DFT results

[MEAM (force field)] Ti3Pt4 in I4/mmm, [100] axis strained by +1.6%, remaining dimensions unchanged (remark: without LO-TO splitting): highest Γ-point phonon frequency = 314 1/cm
[GFN1-xTB (tight binding)] InAl3P2SbAs in Amm2, at 1.5 GPa (remark: without LO-TO splitting): highest Γ-point phonon frequency = 423 1/cm
[DFT-HSE06] Ti2MoNbRu4 in P4/mmm: N(E) within ~0.2 eV of E_F = 0.706 states/eV per atom
[DFT-PBEsol] GaGe2Bi in I-42d: formation enthalpy = 0.12 eV per atom